Simulation summary

Crystal & Symmetry & Case & Functional & Result & observed \\
\hline
wurtzite ZnS & - & (10$\bar{1}$0)-oriented surface, 6.7 Å thick film & HSE06@PBE & ionization potential 6.86 eV & ZnS (phase not stated): ionisation energy = 7.5 eV (photothreshold) \\
monoclinic TaWS$_4$ & #8 & free-standing 2D crystal, 1-layer & DFT-LDA & density of states within about 0.2 eV of the Fermi level 0.411 states/eV per atom & - \\